Computed values

We ran HSE06 on orthorhombic Rb₂Ag₂HfSe₄ (C222) and found that its energy at which optical absorption first reaches 10 per micrometre is 3.750 eV, its reflectance R at λ = 589 nm is 15.24 %, its refractive index at 589 nm is 2.281, its optical constant k at λ = 589 nm is 0.000, its refractive index at 193 nm is 1.872 and its optical constant k at λ = 193 nm is 1.039.
We ran SCAN on Sr2MgAg4Ga3 (P-4m2) and found that its reflectance R at λ = 589 nm is 69.94 %, its refractive index at 589 nm is 1.422, its optical constant k at λ = 589 nm is 3.613, its refractive index at 193 nm is 0.987 and its optical constant k at λ = 193 nm is 1.637.